DFT results

CeNiC2 [#38]; r2SCAN+D3; cell volume per atom 13.0 Å3/atom
HgCl2 [#62]; revTPSS (remark: it relaxed far from the starting structure); enthalpy of formation -0.62 eV atom⁻¹ [measured: formation enthalpy -224.3 kJ/mol (298.15 K)]